Simulation summary

Within r2SCAN, AcAsSe [Pnma, #62] is found to have a formation enthalpy of -1.79 eV atom⁻¹.
Within r2SCAN+rVV10, a (312)-oriented surface of Ba2CdZnTe4 [I-42m, #121] is found to have a surface energy of 0.47 J m⁻².
Within r2SCAN, ScNb3C4 [Cmmm, #65] is found to have a magnetic moment per atom of 0.00 μ_B/atom.
RbNaTl6Sr12O16 [P3m1, #156] was studied in r2SCAN+rVV10, where its formation enthalpy equals -2.33 eV atom⁻¹.
The (001) surface of CsTeO3F [P21/c] was studied in r2SCAN+rVV10, where its surface energy equals 0.19 J m⁻².
Within r2SCAN, Gd2VO2Se2 [R-3m] is found to have a ρ_calc of 7.21 g/cm^3 and a signed distance to the hull of all other phases (positive above) of 7 meV per atom.
Within r2SCAN, a (001)-oriented surface of Cu3HfTa3O12 [P2/c, #13] is found to have a surface energy of 1.15 J m⁻².
A (221)-oriented surface of nickel digermanide (NiGe2) [Cmce, #64] (non-spin-polarized) was studied in r2SCAN, where its workfunction equals 4.66 eV.
Within r2SCANh, Zn16SbP7N24 [Pm, #6] is found to have a formation enthalpy of -0.49 eV atom⁻¹.
Within r2SCAN, BaPbO2 [P2_1/c, #14] is found to have a ρ_calc of 7.72 g/cm^3, a signed distance to the hull of all other phases (positive above) of 32 meV per atom and a cohesive energy of 4.68 eV atom⁻¹.
Ta3AgAl2C [Fd-3m, #227] was studied in r2SCAN, where its magnetic moment per atom equals 0.00 μ_B/atom.
Y2Al25N27 [F222] was studied in r2SCAN, where its B_0 equals 198 GPa.
Ni5Al2O8 [C2/m, #12] was studied in r2SCAN+U, where its B_0 equals 198 GPa.
Within r2SCAN, La3Au3Sb4 [I-43d, #220] is found to have a ρ_calc of 9.32 g/cm^3, a signed distance to the hull of all other phases (positive above) of -69 meV per atom and a cohesive energy of 4.31 eV atom⁻¹.
Within r2SCAN, calcium superoxide (Ca(O2)2) [I4/mmm, #139] is found to have a calculated band gap of 0.00 eV.
MoPoO5 [P2_1/c, #14] was studied in r2SCAN, where its ρ_calc equals 6.70 g/cm^3 and its cohesive energy equals 4.79 eV atom⁻¹.